Q: What does HSE06@PBE give for a 2D sheet of BO₂N [#25] (layer count 1) (remark: doubtful)?
A: The VBM depth below vacuum is 8.66 eV.

Task: estimate the PBE result for a 2D sheet of MoWO₄.
Answer: VBM depth below vacuum 6.50 eV

Q: What does PBEsol give for the (0001) surface of α-quartz GeO2 [P3221] (11.4 Å film)?
A: The VBM depth below vacuum is 8.30 eV.

Task: estimate the LDA result for the yttrium oxytelluride (100) surface [#139] (film thickness 3.9 Å).
Answer: VBM depth below vacuum 4.70 eV